When Sc₂CdC (No. 194) is calculated with r2SCAN, the formation energy is -0.52 eV per atom. When Ac₂Ti₂As₂O₃ (No. 139) is calculated with r2SCAN, the formation energy is -2.58 eV per atom. When Tm₃Au₄ (No. 148) is calculated with PBE, the formation energy is -0.90 eV per atom. We ran r2SCAN on LiZr₂Tc (No. 123) and found that its formation energy is -0.10 eV per atom. When EuNiGe (No. 14) is calculated with r2SCAN, the formation energy is -0.62 eV per atom. When Cs₃AuPbGe₃ (No. 11) is calculated with r²SCAN+rVV10, the formation energy is -0.33 eV per atom. We ran HSE06 on CdGe₂O₅ (No. 2) and found that its formation energy is -1.57 eV per atom. We ran r2SCAN on Rb₂NaNiO₃ (No. 38) and found that its formation energy is -1.22 eV per atom. We ran r²SCAN+U on Ni₉O₁₀ (No. 12) and found that its formation energy is -1.13 eV per atom. We ran r2SCAN on Lu₂Ag₂CdS₅ (No. 12) and found that its formation energy is -1.32 eV per atom. When Rb₂LiAs₇ (No. 146) is calculated with HSEsol, the formation energy is -0.34 eV per atom. When LuFe2CP (Cmcm) is calculated with r2SCAN, the formation energy is -0.59 eV per atom. When Rb₂PaTaSe₆ (No. 186) (ISPIN = 1) is calculated with r²SCAN+rVV10, the formation energy is -1.32 eV per atom. When LiLa₃Se₅ (No. 193) is calculated with r2SCAN, the formation energy is -2.16 eV per atom. When K₂Pb₂BiSb (No. 156) is calculated with r2SCAN, the formation energy is -0.40 eV per atom. We ran r²SCAN+rVV10 on Cs2HgSiO4 (C2) and found that its formation energy is -1.99 eV per atom. When Sm5Mg12Ru4Cd3 (Cmmm) is calculated with r2SCAN, the formation energy is -0.14 eV per atom. We ran HSE06 on LiFe2O3 (P-1) and found that its formation energy is -1.77 eV per atom. We ran HSE06 on KScTe2 (R-3m) and found that its formation energy is -1.45 eV per atom. When Sc₂IrAg (No. 225) is calculated with PBE, the formation energy is -0.66 eV per atom. When monoclinic NiCo2Se4 (C2/m) is calculated with r2SCAN, the formation energy is -0.31 eV per atom. When ordered Cs₂AuSb₀.₅P₀.₅ (No. 38) is calculated with r2SCAN, the formation energy is -0.61 eV per atom. We ran r²SCAN+D3 on (SOCl₂)₂(Cl₂) (No. 13) and found that its formation energy is -0.57 eV per atom. When CsCuZrS₃ (No. 63) is calculated with r2SCAN, the formation energy is -1.50 eV per atom. When MnAs₂O₆ (No. 15) is calculated with r²SCAN+U, the formation energy is -1.59 eV per atom. We ran r2SCAN on Zr₅ZnSn₃ (No. 193) and found that its formation energy is -0.64 eV per atom. When Th(TeO3)2 (P21/c) is calculated with PBE0, the formation energy is -2.02 eV per atom. When Zr₂MnGa₃ (No. 194) is calculated with r2SCAN, the formation energy is -0.55 eV per atom. We ran r²SCAN+rVV10 on Y₃GaTe₆ (No. 43) and found that its formation energy is -1.24 eV per atom. We ran r²SCAN+U on FeF₂ (No. 12) and found that its formation energy is -2.42 eV per atom. As measured, FeF2 (TiO2 type, P42/mnm) has a formation enthalpy of -706 kJ/mol, or -2.44 eV/atom. We ran r2SCAN on Li₃LaO (No. 129) and found that its formation energy is -1.21 eV per atom. We ran r²SCAN+U on Rb₂NaMnO₄ (No. 11) and found that its formation energy is -1.82 eV per atom.